Simulation summary

crystal, symmetry, case, functional, result
Cd1 Cu2 S2 Se2 Ti1, Fmm2, -, LDA, softest optical mode frequency at q = 0 (negative if unstable) 45.05 cm-1
Cu2GeS2Se, Imm2, +1% biaxial strain in the (001) plane, MACE-MPA-0 (machine-learned potential), softest optical mode frequency at q = 0 (negative if unstable) 65.47 cm-1
Ge1 O4 Si1, Cmmm, at 4 gigapascals, r2SCAN, softest optical mode frequency at q = 0 (negative if unstable) 190.6 cm-1; direction-averaged lattice contribution to the thermal conductivity at room temperature 61.90 W/m·K; lattice thermal conductivity (κxx + κyy + κzz)/3 at room temperature with one isotope per element 65.31 W/m·K
ZrNi₂Ag₃ intermetallic, P6/mmm, lattice parameters set to ZrNi₂Zn₃ values, PBEsol, softest optical mode frequency at q = 0 (negative if unstable) -120.4 cm-1
K2 S1 Se1, P6₃mc, (0001)-plane biaxial strain: +4.5%, r2SCAN, softest optical mode frequency at q = 0 (negative if unstable) 39.46 cm-1; one-third of the trace of the high-frequency dielectric tensor 3.341; mean long-wavelength refractive index 1.828
Cl5 Fr2 O1 W1, I4mm, at 2 gigapascals, r2SCAN, softest optical mode frequency at q = 0 (negative if unstable) 37.25 cm-1
bismuth trioxide, R3̄c, -, HSE06, softest optical mode frequency at q = 0 (negative if unstable) 71.67 cm-1
magnesium lead tin telluride MgPb₃SnTe₅, R3m, -, PET-OMAD-S (machine-learned potential), softest optical mode frequency at q = 0 (negative if unstable) 32.04 cm-1